r2SCAN run on rhombohedral SrThAsP (R3m, no. 160) finished: ε_elec from r2SCAN = 11.00
r2SCAN run on YFe3IrAs12 (R-3) finished: ε_elec from r2SCAN = 24.32
r2SCAN run on monoclinic MgP4Te (Pc, no. 7) finished: ε_elec from r2SCAN = 8.59
r2SCAN run on monoclinic ThVO4Br (C2/m, no. 12) finished: ε_elec from r2SCAN = 4.32